Relaxed structures from a DFT study of a regular Si atom (as a self-trapping site) near the interface of amorphous SiO2 on amorphous InGaZnO4 (model 2)

They can include metastable forms and reference structures, such as a clean host or a free molecule. Learned potentials proposed many of the starting structures, and made any amorphous part.

A periodic cell (Ga20In20O150Si35Zn20, charge +3, net moment 1 μB), relaxed in r2SCAN:
245
Lattice="11 0 0 0 11 0 0 0 26.7144" pbc="T T T"
In 0.01 9.002 0.028
In 8.422 5.796 0.119
O 3.469 9.056 0.084
Zn 8.994 1.183 0.233
O 6.979 1.491 0.192
Zn 10.728 3.493 0.586
O 7.183 4.004 0.617
O 6.743 6.963 0.738
Zn 5.84 0.194 0.91
O 6.739 9.507 0.913
O 9.736 10.56 1.041
Ga 2.517 10.504 1.053
Zn 2.667 7.548 1.193
O 9.705 7.803 1.245
Zn 2.329 2.528 1.687
O 3.955 6.23 1.693
O 4.198 0.033 1.777
O 9.549 2.405 1.819
O 1.44 9.157 1.8
O 1.02 4.051 1.993
O 9.106 5.332 2.121
O 1.595 0.827 2.153
In 8.427 9.193 2.236
Zn 10.703 6.584 2.343
Zn 10.55 0.692 2.472
In 7.893 3.438 2.597
In 5.729 6.638 2.564
O 1.478 6.827 2.941
O 3.442 3.268 3.031
In 2.813 5.226 3.157
O 6.603 2.016 3.404
Ga 4.583 10.234 3.427
O 7.465 7.632 3.451
O 8.999 10.79 3.514
Ga 1.665 8.575 3.625
O 6.764 5.071 3.654
O 3.569 8.723 3.716
In 0.041 3.572 3.755
O 6.393 10.188 3.784
Ga 8.504 5.985 3.852
Zn 4.795 2.364 3.999
O 0.121 1.571 4.192
Zn 1.926 0.81 4.284
O 9.153 4.061 4.426
O 4.422 6.203 4.444
O 3.882 0.576 4.498
Ga 7.314 0.689 4.482
O 10.06 6.754 4.453
O 0.934 9.98 4.626
O 1.514 4.63 5.058
Zn 6.914 8.649 5.118
Zn 10.036 10.958 5.193
Ga 5.747 5.129 5.325
Ga 3.738 7.656 5.481
O 4.608 3.586 5.625
O 1.83 7.749 5.568
O 8.65 1.314 5.662
O 5.058 8.955 5.977
O 8.403 9.549 6.035
Ga 2.765 3.601 6.052
In 0.259 6.318 6.118
O 6.665 6.742 6.131
O 6.197 0.938 6.244
O 2.288 1.802 6.171
In 9.016 3.26 6.417
O 7.041 4.242 6.437
Ga 1.129 9.447 6.465
In 4.362 10.964 6.489
O 10.994 10.944 6.914
O 4.007 6.648 7.129
Zn 6.085 2.704 7.205
O 9.545 5.329 7.178
Zn 7.878 0.426 7.325
Ga 0.857 1.498 7.348
Ga 7.732 5.822 7.346
O 2.717 9.87 7.287
O 10.851 3.028 7.428
Zn 5.591 7.744 7.529
O 10.903 8.3 7.453
Ga 9.097 8.835 7.554
O 2.842 4.036 7.834
O 7.946 2.313 8.145
O 1.098 6.094 8.213
Ga 2.964 5.841 8.373
O 8.192 7.455 8.392
O 4.471 0.615 8.568
Zn 3.39 2.38 8.71
Zn 10.964 4.532 8.694
O 8.428 10.151 8.744
O 1.701 1.43 8.99
O 5.433 3.06 9.047
O 7.096 5.346 9.092
O 5.439 8.791 9.062
In 3.527 9.713 9.205
Ga 0.674 7.807 9.255
O 2.609 7.746 9.67
Ga 8.581 2.702 9.82
Ga 8.689 6.194 9.864
O 9.99 1.548 9.999
Ga 5.643 4.662 9.984
O 3.904 5.466 10.022
O 0.581 9.587 10.001
Zn 9.922 10.605 9.974
O 9.433 4.401 10.192
In 7.139 8.969 10.207
O 10.311 7.091 10.252
In 5.344 1.224 10.439
Ga 0.704 2.095 10.357
O 3.838 2.71 10.671
O 1.083 3.921 10.665
O 7.387 2.07 11.127
O 3.536 10.661 11.088
O 7.862 7.167 11.227
Ga 2.855 4.207 11.326
Ga 3.534 7.161 11.264
O 6.163 10.533 11.367
O 8.806 9.802 11.488
O 5.977 4.719 11.788
In 1.557 10.2 11.764
O 0.883 1.174 11.895
Zn 10.637 4.693 11.946
O 5.211 7.773 11.855
O 2.786 5.82 12.341
In 9.655 7.98 12.283
In 7.715 0.342 12.516
O 2.662 8.457 12.477
Zn 6.973 3.35 12.716
In 4.52 9.612 12.692
In 6.652 6.422 12.818
O 10.783 6.346 12.881
O 2.966 3.329 12.969
O 0.146 9.295 13.254
Zn 1.443 7.1 13.352
O 6.26 1.758 13.492
O 10.501 3.324 13.543
In 1.35 2.097 13.662
O 8.176 4.535 13.673
O 8.155 7.577 13.879
O 2.043 10.985 13.918
O 5.517 10.436 14.239
In 3.34 4.915 14.289
O 8.539 0.236 14.354
O 5.209 6.171 14.403
Si 0.919 9.999 14.526
Si 9.366 3.894 14.6
Si 5.612 0.954 14.755
O 4.168 1.553 15.193
O 2.177 6.426 15.171
O 1.992 3.148 15.321
O 10.922 10.948 15.387
Si 8.086 7.855 15.481
O 3.954 8.297 15.481
O 1.39 8.845 15.525
Si 9.358 10.634 15.546
O 8.661 2.736 15.561
Si 5.186 7.26 15.644
O 10.086 4.839 15.726
O 6.519 8.127 15.778
O 9.033 9.109 15.873
Si 2.493 7.794 16.02
O 6.56 1.136 16.085
Si 3.274 2.546 16.081
O 4.209 3.939 16.203
O 8.494 6.674 16.48
Si 7.914 1.797 16.618
O 9.04 0.529 17.015
O 4.848 6.384 16.954
Si 9.568 5.616 17.053
O 2.802 1.874 17.433
Si 4.822 4.857 17.437
O 2.464 7.783 17.616
O 6.307 4.417 17.761
O 10.714 6.334 17.944
O 0.455 0.789 18.123
O 7.718 2.346 18.103
O 8.848 4.664 18.142
Si 9.973 0.319 18.57
Si 1.71 1.746 18.613
Si 7.548 3.869 18.63
O 3.839 4.662 18.672
O 9.595 9.771 18.867
O 1.169 3.179 19.109
Si 2.519 7.957 19.222
Si 10.83 6.553 19.565
O 2.765 9.472 19.7
O 2.644 1.096 19.761
O 9.529 1.194 19.848
O 3.681 7.028 19.829
O 1.124 7.463 19.834
Si 3.78 5.445 20.105
O 9.611 7.46 20.146
O 7.311 3.933 20.206
O 10.958 5.131 20.345
Si 9.207 9.008 20.306
Si 1.133 4.014 20.514
Si 2.444 10.746 20.627
O 2.499 4.82 20.832
O 0.861 0.071 20.888
O 5.134 5.237 20.902
O 7.674 9.039 20.851
Si 9.369 0.625 21.395
O 9.893 10.033 21.41
Si 6.422 4.469 21.461
O 7.764 0.521 21.653
O 1.005 2.926 21.697
O 3.326 10.854 21.938
Si 7.258 10.031 22.104
O 5.888 3.19 22.292
O 7.241 5.517 22.341
O 5.677 9.87 22.3
O 10.016 1.541 22.541
Si 0.403 2.233 23.021
Si 4.473 10.65 23.033
O 9.548 5.023 23.4
O 8.79 7.451 23.356
O 5.064 1.041 23.608
Si 8.216 5.94 23.552
O 7.978 9.838 23.551
Si 5.362 2.621 23.687
O 1.242 1.169 23.952
O 0.319 3.398 24.132
O 3.955 3.307 24.191
O 0.919 5.922 24.276
Si 8.874 8.737 24.334
O 3.814 9.833 24.253
Si 10.72 4.842 24.465
O 6.489 2.951 24.819
O 3.189 7.292 24.803
O 10.329 9.196 24.818
O 7.55 5.752 24.987
Si 3.955 8.633 25.314
Si 2.026 6.318 25.385
O 5.545 8.34 25.436
Si 1.127 1.246 25.582
Si 3.434 3.477 25.708
O 8.124 8.37 25.749
O 2.729 4.913 25.927
O 10.204 4.859 26.032
O 10.728 1.811 26.183
O 2.324 2.321 26.202
O 1.469 10.8 26.236
Si 6.342 2.956 26.43
Si 6.716 8.294 26.514
O 1.277 7.108 26.592
O 4.713 3.133 26.703

A periodic cell (Ga20In20O150Si35Zn20, charge +4), relaxed in r2SCAN:
245
Lattice="11 0 0 0 11 0 0 0 26.7144" pbc="T T T"
In 8.364 5.694 0.05
In 0.026 9.037 0.059
O 3.524 9.097 0.105
Zn 8.994 1.164 0.227
O 6.97 1.419 0.161
O 7.204 3.919 0.528
Zn 10.718 3.509 0.593
O 6.771 6.915 0.721
O 6.801 9.47 0.944
Zn 5.875 0.14 0.969
O 9.761 10.574 1.049
Ga 2.552 10.551 1.077
Zn 2.69 7.612 1.233
O 9.762 7.866 1.315
Zn 2.323 2.569 1.696
O 3.978 6.282 1.677
O 4.221 0.054 1.812
O 9.53 2.408 1.777
O 1.47 9.203 1.809
O 1.007 4.08 1.998
O 9.09 5.334 2.064
O 1.624 0.862 2.18
Zn 10.722 6.554 2.311
In 8.479 9.222 2.298
Zn 10.546 0.749 2.467
In 7.886 3.433 2.581
In 5.754 6.668 2.567
O 1.503 6.861 2.901
O 3.492 3.319 2.969
In 2.849 5.266 3.162
O 6.603 2.015 3.398
O 7.487 7.639 3.463
Ga 4.578 10.255 3.47
O 6.768 5.074 3.627
Ga 1.631 8.605 3.642
O 8.98 10.852 3.551
O 3.536 8.761 3.723
In 0.071 3.631 3.795
Ga 8.514 5.98 3.819
O 6.39 10.19 3.777
Zn 4.797 2.39 3.996
O 0.13 1.625 4.205
Zn 1.925 0.865 4.311
O 9.146 4.057 4.392
O 4.445 6.249 4.41
O 10.101 6.709 4.399
O 3.876 0.612 4.518
Ga 7.326 0.688 4.478
O 0.891 10.026 4.628
O 1.55 4.673 5.048
Zn 6.909 8.656 5.134
Zn 10.06 0.004 5.183
Ga 5.748 5.147 5.311
Ga 3.725 7.7 5.452
O 1.796 7.789 5.533
O 4.592 3.628 5.59
O 8.665 1.313 5.687
O 5.053 8.995 5.965
Ga 2.774 3.64 6.079
In 0.25 6.345 6.127
O 6.647 6.745 6.134
O 8.394 9.55 6.052
O 6.219 0.958 6.236
O 2.272 1.843 6.156
In 9.026 3.284 6.408
O 7.048 4.242 6.408
In 4.368 0.007 6.52
Ga 1.109 9.473 6.472
O 10.991 10.988 6.912
O 9.542 5.346 7.137
O 3.967 6.68 7.051
Zn 6.124 2.715 7.237
Zn 7.886 0.416 7.34
Ga 7.726 5.82 7.343
O 2.704 9.896 7.264
Ga 0.87 1.533 7.368
O 10.86 3.057 7.413
O 10.888 8.322 7.447
Zn 5.554 7.745 7.516
Ga 9.068 8.829 7.576
O 2.829 4.081 7.854
O 7.978 2.308 8.135
O 1.082 6.096 8.195
Ga 2.972 5.91 8.364
O 8.181 7.435 8.394
O 4.437 0.627 8.583
Zn 10.976 4.532 8.697
Zn 3.396 2.496 8.833
O 8.394 10.137 8.766
O 1.709 1.479 9.009
O 5.412 3.059 9.006
O 5.416 8.785 9.049
O 7.162 5.273 9.085
Ga 0.669 7.816 9.245
In 3.51 9.721 9.19
O 2.585 7.752 9.607
Ga 8.586 2.699 9.826
Ga 5.645 4.653 9.946
O 4.085 5.663 9.868
Ga 8.703 6.175 9.851
O 9.983 1.523 10.015
O 0.549 9.592 10.001
Zn 9.874 10.583 10.005
O 9.467 4.383 10.179
O 10.313 7.092 10.243
In 7.077 8.95 10.252
Ga 0.697 2.033 10.426
In 5.274 1.282 10.465
O 3.713 2.65 10.802
O 1.056 3.845 10.78
O 7.379 2.09 11.137
O 3.5 10.626 11.079
Ga 3.638 7.083 11.154
O 7.878 7.136 11.22
O 6.118 10.571 11.354
O 8.763 9.778 11.515
Ga 2.763 3.97 11.588
O 5.942 4.71 11.774
O 5.27 7.792 11.84
In 1.553 10.141 11.759
O 0.832 1.111 11.979
Zn 10.593 4.614 11.961
O 2.925 5.715 12.269
In 9.649 7.949 12.27
O 2.685 8.341 12.379
In 7.674 0.355 12.497
Zn 6.915 3.337 12.707
In 4.48 9.595 12.679
O 10.77 6.287 12.847
In 6.68 6.395 12.799
Zn 1.466 7.008 13.193
O 2.725 3.357 13.339
O 0.176 9.172 13.266
O 6.218 1.758 13.534
O 10.394 3.282 13.56
O 8.098 4.566 13.666
In 1.175 1.971 13.811
O 8.144 7.596 13.882
O 2.138 10.801 13.866
O 5.489 10.409 14.232
O 8.589 0.336 14.299
In 3.465 5.013 14.285
O 5.261 6.198 14.422
Si 0.968 9.906 14.505
Si 9.276 3.902 14.589
Si 5.589 0.915 14.782
O 2.144 6.423 15.071
O 4.183 1.529 15.308
O 10.975 10.961 15.267
Si 8.081 7.912 15.469
O 3.936 8.259 15.528
Si 9.405 10.682 15.456
O 8.548 2.774 15.56
O 1.356 8.841 15.63
O 1.669 2.492 15.691
O 10.004 4.84 15.713
Si 5.204 7.264 15.684
O 6.518 8.154 15.827
O 9.021 9.185 15.828
Si 2.456 7.737 15.984
O 6.584 1.014 16.098
Si 3.163 2.384 16.201
O 3.871 3.952 16.225
O 8.533 6.777 16.501
Si 7.89 1.77 16.601
O 4.874 6.312 16.949
O 9.123 0.57 16.967
Si 9.499 5.614 17.036
Si 4.717 4.779 17.397
O 6.172 4.144 17.538
O 2.41 7.565 17.575
O 3.064 1.852 17.724
O 10.688 6.219 17.96
O 0.523 0.859 18.103
O 7.75 2.289 18.109
O 8.666 4.718 18.092
Si 10.032 0.403 18.475
Si 7.414 3.821 18.524
Si 1.784 1.752 18.702
O 3.917 4.686 18.768
O 9.718 9.836 18.836
Si 2.47 7.884 19.141
O 1.266 3.207 19.159
O 2.539 9.455 19.505
Si 10.83 6.461 19.557
O 9.559 1.244 19.791
O 3.708 7.119 19.81
O 1.129 7.355 19.837
O 2.385 1.001 20.009
O 7.101 3.946 20.081
Si 3.816 5.544 20.146
O 9.655 7.471 20.105
Si 9.365 9.026 20.208
O 10.935 5.073 20.388
Si 1.202 4.052 20.551
Si 2.247 10.542 20.638
O 0.535 10.814 20.83
O 2.506 4.949 20.855
O 7.96 9.204 20.948
O 5.125 5.415 21.029
O 10.269 10.151 21.347
Si 9.424 0.839 21.356
Si 6.4 4.532 21.427
O 7.883 0.601 21.711
O 1.153 2.967 21.743
O 3.161 10.423 21.923
O 7.395 5.498 22.21
O 5.752 9.961 22.24
Si 7.344 10.122 22.177
O 5.86 3.273 22.274
O 10.12 1.671 22.503
Si 4.419 10.598 22.94
Si 0.514 2.328 23.066
O 4.814 1.115 23.292
O 8.785 7.483 23.326
O 9.644 5.078 23.382
Si 8.271 5.94 23.489
Si 5.262 2.632 23.608
O 8.064 9.891 23.598
O 1.279 1.2 23.964
O 3.91 3.356 24.183
O 0.415 3.475 24.173
O 0.971 6 24.294
O 3.939 9.867 24.28
Si 8.924 8.72 24.362
Si 10.783 4.916 24.484
O 6.411 2.774 24.756
O 3.244 7.336 24.821
O 10.384 9.168 24.816
O 7.549 5.695 24.885
Si 4.025 8.659 25.346
Si 2.075 6.375 25.414
O 5.608 8.348 25.459
Si 1.144 1.276 25.606
Si 3.433 3.516 25.718
O 8.177 8.317 25.757
O 10.229 4.902 26.032
O 2.755 4.959 25.953
O 10.725 1.83 26.156
O 2.315 2.37 26.216
O 1.507 10.836 26.252
Si 6.327 2.865 26.376
Si 6.774 8.272 26.542
O 1.319 7.166 26.61
O 4.718 3.127 26.678

A periodic cell (Ga20In20O150Si35Zn20, charge +2), relaxed in r2SCAN:
245
Lattice="11 0 0 0 11 0 0 0 26.7144" pbc="T T T"
In 10.974 9.024 0.019
In 8.41 5.757 0.097
O 3.471 9.051 0.092
Zn 8.981 1.162 0.222
O 6.957 1.464 0.151
Zn 10.721 3.486 0.593
O 7.189 3.972 0.576
O 6.771 6.939 0.739
Zn 5.846 0.166 0.909
O 6.749 9.483 0.904
O 9.718 10.547 1.008
Ga 2.517 10.511 1.065
Zn 2.646 7.56 1.2
O 9.703 7.807 1.249
Zn 2.332 2.539 1.697
O 3.964 6.261 1.677
O 4.202 0.033 1.77
O 9.523 2.398 1.784
O 1.423 9.17 1.796
O 1.014 4.059 1.99
O 9.103 5.324 2.1
O 1.611 0.836 2.158
In 8.448 9.221 2.247
Zn 10.709 6.579 2.316
Zn 10.547 0.726 2.439
In 7.892 3.44 2.59
In 5.74 6.661 2.564
O 1.488 6.838 2.916
O 3.486 3.302 2.982
In 2.843 5.249 3.162
O 6.609 2.015 3.392
Ga 4.572 10.257 3.433
O 7.478 7.645 3.456
O 8.964 10.822 3.538
O 6.768 5.079 3.64
Ga 1.631 8.595 3.624
O 3.533 8.76 3.709
In 0.064 3.617 3.777
Ga 8.51 5.99 3.834
O 6.378 10.188 3.757
Zn 4.811 2.394 4
O 0.145 1.627 4.216
Zn 1.929 0.854 4.275
Ga 7.346 0.673 4.447
O 9.155 4.068 4.411
O 4.444 6.251 4.412
O 10.082 6.745 4.422
O 3.878 0.613 4.486
O 0.904 10.018 4.616
Zn 10.088 0.05 5.149
O 1.544 4.659 5.057
Zn 6.903 8.671 5.118
Ga 5.749 5.149 5.32
Ga 3.728 7.707 5.446
O 1.802 7.785 5.535
O 4.593 3.636 5.589
O 8.663 1.321 5.661
O 5.048 9.003 5.96
Ga 2.777 3.627 6.083
In 0.261 6.34 6.116
O 6.657 6.743 6.135
O 8.347 9.566 6.086
O 6.213 0.961 6.227
O 2.319 1.82 6.186
In 9.039 3.268 6.41
O 7.055 4.239 6.417
In 4.349 0.036 6.496
Ga 1.109 9.477 6.459
O 10.994 10.985 6.909
O 9.559 5.337 7.144
O 3.979 6.689 7.052
Zn 7.886 0.396 7.308
Zn 6.147 2.701 7.251
Ga 7.738 5.814 7.341
O 2.705 9.899 7.258
Ga 0.891 1.516 7.372
O 10.886 3.048 7.41
O 10.894 8.326 7.449
Zn 5.57 7.76 7.502
Ga 9.075 8.835 7.575
O 2.838 4.088 7.855
O 8.02 2.29 8.128
O 1.098 6.107 8.197
Ga 2.988 5.908 8.358
O 8.202 7.43 8.386
O 4.451 0.632 8.569
Zn 10.986 4.536 8.675
Zn 3.392 2.498 8.835
O 8.41 10.136 8.781
O 1.708 1.459 9.024
O 5.446 3.061 9.019
O 5.438 8.785 9.047
O 7.181 5.278 9.089
Ga 0.685 7.823 9.239
In 3.538 9.734 9.172
O 2.602 7.773 9.61
Ga 8.605 2.708 9.814
Ga 8.724 6.184 9.842
Ga 5.66 4.654 9.942
O 4.102 5.675 9.868
O 9.993 1.534 10.049
O 0.554 9.589 10.024
Zn 9.892 10.597 10.002
O 9.491 4.394 10.172
O 10.336 7.094 10.243
In 7.095 8.965 10.253
In 5.294 1.314 10.441
Ga 0.713 2.043 10.432
O 3.713 2.651 10.815
O 1.077 3.852 10.797
O 7.404 2.118 11.14
Ga 3.659 7.108 11.149
O 3.523 10.637 11.063
O 7.903 7.149 11.212
O 6.147 10.604 11.343
O 8.791 9.79 11.53
Ga 2.792 3.991 11.592
O 5.956 4.733 11.776
O 5.302 7.822 11.819
In 1.586 10.15 11.758
O 0.844 1.111 11.985
Zn 10.626 4.647 11.958
O 2.94 5.747 12.265
In 9.684 7.959 12.259
O 2.731 8.362 12.385
In 7.709 0.383 12.49
Zn 6.933 3.36 12.703
In 4.513 9.631 12.664
In 6.698 6.423 12.791
O 10.803 6.307 12.863
Zn 1.477 7.079 13.234
O 0.252 9.141 13.302
O 2.735 3.411 13.351
O 6.268 1.774 13.54
O 10.395 3.301 13.553
O 8.099 4.58 13.69
In 1.183 2.005 13.79
O 8.172 7.62 13.858
O 2.199 10.812 13.851
O 5.511 10.432 14.23
O 8.615 0.335 14.298
In 3.467 5.088 14.281
O 5.271 6.271 14.405
Si 1.033 9.934 14.518
Si 9.282 3.903 14.599
Si 5.628 0.935 14.786
O 2.179 6.504 15.123
O 0.02 0.012 15.217
O 4.219 1.569 15.28
Si 8.133 7.943 15.445
Si 9.457 10.708 15.454
O 8.569 2.761 15.56
O 3.994 8.294 15.617
O 1.687 2.541 15.653
O 10.009 4.832 15.73
Si 5.265 7.301 15.7
O 1.427 8.926 15.694
O 6.573 8.208 15.804
O 9.111 9.19 15.786
O 6.617 1.02 16.106
Si 3.188 2.44 16.147
Si 2.504 7.801 16.069
O 3.915 4 16.173
O 8.562 6.797 16.464
Si 7.941 1.75 16.621
O 5.029 6.303 16.949
O 9.177 0.559 16.963
Si 9.48 5.617 17.041
Si 4.685 4.806 17.418
O 3.07 1.931 17.663
O 2.47 7.642 17.66
O 6.035 4.046 17.774
O 8.558 4.752 18.042
O 10.662 6.191 17.98
O 0.593 0.774 18.126
O 7.789 2.285 18.117
Si 10.095 0.315 18.537
Si 7.408 3.786 18.591
O 3.685 4.838 18.65
Si 1.823 1.752 18.68
O 9.684 9.764 18.834
O 1.216 3.172 19.148
Si 2.442 7.953 19.248
Si 10.78 6.476 19.581
O 2.551 9.506 19.63
O 9.614 1.174 19.811
O 1.064 7.395 19.84
O 2.652 1.094 19.906
O 3.63 7.13 19.957
Si 3.737 5.53 20.125
O 9.559 7.421 20.103
O 7.25 3.892 20.174
Si 9.222 8.986 20.242
O 10.925 5.073 20.391
Si 1.153 4.008 20.549
Si 2.299 10.713 20.68
O 5.136 5.277 20.827
O 7.693 9.077 20.79
O 2.489 4.863 20.879
O 0.76 0.087 20.975
Si 9.49 0.609 21.363
Si 6.389 4.476 21.424
O 9.911 9.966 21.399
O 7.871 0.529 21.613
O 1.061 2.919 21.728
O 3.234 10.623 21.96
Si 7.293 10.071 22.059
O 5.705 9.949 22.235
O 5.807 3.231 22.266
O 7.246 5.496 22.3
O 10.053 1.536 22.546
Si 0.437 2.223 23.037
Si 4.45 10.624 22.995
O 8.775 7.431 23.324
O 9.55 5.007 23.387
O 4.94 1.078 23.498
Si 8.211 5.918 23.525
O 7.984 9.821 23.51
Si 5.291 2.636 23.654
O 1.276 1.168 23.968
O 0.33 3.396 24.138
O 3.91 3.344 24.189
O 0.91 5.926 24.272
Si 8.874 8.717 24.303
O 3.908 9.833 24.285
Si 10.719 4.836 24.459
O 6.44 2.909 24.78
O 3.168 7.306 24.793
O 10.331 9.166 24.781
O 7.54 5.724 24.955
Si 3.97 8.617 25.331
Si 2.008 6.334 25.387
O 5.543 8.264 25.46
Si 1.135 1.251 25.597
Si 3.416 3.499 25.716
O 8.122 8.353 25.717
O 2.712 4.933 25.941
O 10.2 4.85 26.023
O 10.727 1.808 26.176
O 2.317 2.338 26.214
O 1.479 10.803 26.241
Si 6.328 2.931 26.398
Si 6.733 8.268 26.516
O 1.258 7.125 26.588
O 4.707 3.146 26.687

A periodic cell (Ga20In20O150Si35Zn20, charge +2), relaxed in r2SCAN:
245
Lattice="11 0 0 0 11 0 0 0 26.7144" pbc="T T T"
In 0.009 9.003 0.033
O 6.979 1.44 0.135
In 8.425 5.786 0.127
O 3.495 9.087 0.076
Zn 9.002 1.125 0.234
O 7.216 3.959 0.519
Zn 10.708 3.486 0.61
O 6.764 6.961 0.718
O 6.78 9.51 0.939
O 9.755 10.507 0.965
Zn 5.902 0.215 1.058
Ga 2.524 10.537 1.062
Zn 2.686 7.59 1.227
O 9.714 7.746 1.215
O 3.988 6.28 1.684
O 4.204 0.034 1.789
O 9.512 2.381 1.764
Zn 2.32 2.557 1.759
O 1.448 9.174 1.786
O 0.991 4.071 2.007
O 1.599 0.849 2.116
O 9.083 5.298 2.107
In 8.505 9.203 2.244
Zn 10.716 6.539 2.331
Zn 10.551 0.718 2.436
In 7.885 3.428 2.578
In 5.754 6.678 2.579
O 3.536 3.347 2.946
O 1.492 6.837 2.922
In 2.861 5.269 3.183
O 6.585 1.974 3.316
O 7.493 7.637 3.456
Ga 4.543 10.256 3.459
O 8.934 10.801 3.519
O 6.755 5.069 3.643
Ga 1.628 8.589 3.626
O 3.525 8.749 3.714
In 0.063 3.622 3.811
Ga 8.503 5.967 3.849
O 6.345 10.182 3.767
Zn 4.809 2.395 4.004
O 0.157 1.639 4.228
Zn 1.907 0.823 4.254
Ga 7.354 0.658 4.406
O 9.138 4.063 4.411
O 4.445 6.266 4.426
O 10.085 6.721 4.414
O 3.847 0.63 4.478
O 0.91 10.01 4.605
Zn 10.077 0.1 5.136
O 1.549 4.65 5.076
Zn 6.877 8.681 5.114
Ga 5.736 5.15 5.33
Ga 3.713 7.714 5.466
O 1.789 7.779 5.546
O 8.613 1.347 5.627
O 4.577 3.64 5.582
O 5.02 9.015 5.977
Ga 2.774 3.609 6.109
In 0.256 6.339 6.119
O 6.651 6.75 6.141
O 8.296 9.575 6.107
O 6.157 0.976 6.234
O 2.354 1.796 6.258
In 9.012 3.25 6.411
O 7.034 4.244 6.433
In 4.29 0.077 6.5
Ga 1.084 9.482 6.454
O 10.973 10.972 6.918
O 9.545 5.333 7.149
O 3.969 6.686 7.066
Zn 7.845 0.391 7.265
Zn 6.134 2.693 7.264
Ga 7.723 5.813 7.349
O 2.681 9.886 7.266
Ga 0.878 1.494 7.384
O 10.876 3.033 7.396
O 10.872 8.315 7.449
Zn 5.559 7.769 7.502
Ga 9.059 8.842 7.569
O 2.826 4.085 7.877
O 8.027 2.274 8.131
O 1.081 6.101 8.206
Ga 2.975 5.901 8.365
O 8.197 7.434 8.402
O 4.423 0.611 8.594
Zn 10.951 4.53 8.638
Zn 3.352 2.477 8.848
O 8.392 10.142 8.783
O 5.439 3.049 9.036
O 1.664 1.437 9.054
O 7.166 5.283 9.103
O 5.414 8.738 9.086
Ga 0.663 7.81 9.235
In 3.526 9.716 9.169
O 2.58 7.76 9.624
Ga 8.588 2.704 9.807
Ga 8.71 6.182 9.846
Ga 5.643 4.641 9.94
O 4.089 5.668 9.879
O 0.525 9.569 10.03
Zn 9.885 10.598 9.976
O 9.96 1.527 10.119
O 9.479 4.389 10.172
In 7.106 8.977 10.223
O 10.329 7.075 10.265
In 5.285 1.316 10.426
Ga 0.688 2.03 10.462
O 3.683 2.609 10.836
O 1.062 3.83 10.844
Ga 3.638 7.088 11.148
O 3.495 10.6 11.075
O 7.389 2.123 11.151
O 7.886 7.153 11.221
O 6.131 10.599 11.346
O 8.779 9.786 11.528
Ga 2.782 3.948 11.608
O 5.927 4.723 11.788
In 1.561 10.132 11.757
Zn 10.604 4.648 11.938
O 5.261 7.789 11.868
O 0.835 1.093 12.015
O 2.924 5.714 12.272
In 9.666 7.955 12.252
O 2.686 8.336 12.4
In 7.714 0.392 12.454
Zn 6.909 3.35 12.702
In 4.502 9.616 12.65
In 6.68 6.413 12.781
O 10.754 6.289 12.891
Zn 1.459 7.011 13.177
O 0.19 9.167 13.298
O 2.743 3.374 13.385
O 6.25 1.761 13.556
O 10.4 3.286 13.575
O 8.092 4.57 13.685
In 1.19 1.987 13.814
O 8.144 7.602 13.887
O 2.168 10.801 13.888
O 5.47 10.407 14.247
O 8.595 0.34 14.29
In 3.484 5.052 14.267
O 5.281 6.218 14.441
Si 0.994 9.912 14.516
Si 9.279 3.905 14.587
Si 5.604 0.91 14.782
O 2.156 6.439 15.087
O 4.211 1.545 15.324
O 10.99 10.967 15.273
Si 9.422 10.686 15.435
Si 8.093 7.923 15.466
O 8.549 2.779 15.569
O 3.955 8.266 15.577
O 1.673 2.471 15.714
O 10.002 4.835 15.729
Si 5.226 7.277 15.703
O 1.377 8.867 15.671
O 9.034 9.195 15.828
O 6.536 8.172 15.852
Si 2.467 7.746 15.999
O 6.597 0.996 16.11
Si 3.178 2.4 16.194
O 3.878 3.972 16.22
O 8.552 6.798 16.509
Si 7.9 1.765 16.599
O 9.141 0.573 16.961
Si 9.493 5.616 17.039
O 4.93 6.315 16.973
Si 4.703 4.788 17.406
O 6.128 4.11 17.624
O 2.423 7.548 17.593
O 3.092 1.886 17.731
O 10.686 6.202 17.974
O 0.547 0.867 18.089
O 7.763 2.286 18.109
O 8.635 4.735 18.091
Si 10.056 0.404 18.45
Si 7.416 3.806 18.549
Si 1.8 1.77 18.689
O 3.842 4.728 18.743
O 9.752 9.835 18.821
O 1.269 3.217 19.16
Si 2.472 7.885 19.154
O 2.536 9.46 19.503
Si 10.832 6.458 19.566
O 9.578 1.247 19.763
O 1.128 7.356 19.846
O 3.702 7.131 19.854
O 2.396 1.012 19.993
O 7.166 3.914 20.122
Si 3.808 5.545 20.146
O 9.659 7.476 20.103
Si 9.38 9.035 20.193
O 10.942 5.074 20.402
Si 1.208 4.049 20.562
Si 2.256 10.557 20.63
O 0.544 10.826 20.823
O 2.514 4.942 20.879
O 7.965 9.224 20.909
O 5.155 5.383 20.962
Si 9.417 0.852 21.327
O 10.275 10.162 21.331
Si 6.403 4.495 21.438
O 7.868 0.619 21.647
O 1.151 2.953 21.736
O 3.19 10.45 21.898
Si 7.356 10.14 22.15
O 5.817 3.233 22.246
O 5.767 9.956 22.227
O 7.348 5.451 22.282
O 10.101 1.681 22.477
Si 4.434 10.588 22.942
Si 0.496 2.325 23.063
O 4.849 1.089 23.329
O 8.67 7.515 23.288
O 9.643 5.146 23.389
Si 8.245 5.957 23.531
O 8.122 9.95 23.547
Si 5.267 2.623 23.621
O 1.262 1.197 23.945
O 0.363 3.476 24.147
O 3.909 3.339 24.173
O 3.915 9.828 24.24
O 0.992 5.972 24.278
Si 8.91 8.733 24.336
Si 10.774 4.927 24.496
O 6.432 2.817 24.739
O 3.254 7.309 24.797
O 10.403 9.072 24.757
O 7.587 5.734 24.953
Si 4.01 8.643 25.338
Si 2.087 6.354 25.407
O 5.596 8.356 25.441
Si 1.145 1.262 25.601
Si 3.438 3.494 25.718
O 8.14 8.41 25.729
O 2.769 4.942 25.943
O 10.239 4.9 26.04
O 10.727 1.826 26.137
O 2.322 2.35 26.182
O 1.506 10.81 26.203
Si 6.355 2.898 26.372
Si 6.752 8.318 26.541
O 1.326 7.143 26.59
O 4.737 3.123 26.657
